Formula	System	Functional	Remark	Result
amorphous SiO2 with 4.1 OH per nm²	MoCl5 adsorbed on a full inhibitor layer of acetic acid (bound by AcOH + OH* → C2H3O2* + H2O; 3.4 per nm²), less one molecule per cell,, 1.45 nm² cell, gas at 10 Pa	transition-state theory on r²SCAN+rVV10	not checked against measurements; one patch of a glass that a learned potential made; the slab has a lower form; with estimated vibrations	log10(θ) at adsorption-desorption equilibrium for the intact molecule, 400 °C, reactions ignored -5.2
a-Si3N4 surface bearing 4.3 NH2 groups and 4.3 NH groups per nm²	(ethylcyclopentadienyl)(pyrrolyl)ruthenium adsorbed, lateral cell area 1.16 nm², under 10 Pa of gas	transition-state theory on r²SCAN+rVV10	not checked against measurements; one patch of a glass that a learned potential made; the slab has a lower form	log10(θ) at adsorption-desorption equilibrium for the intact molecule, 250 °C, reactions ignored -5.8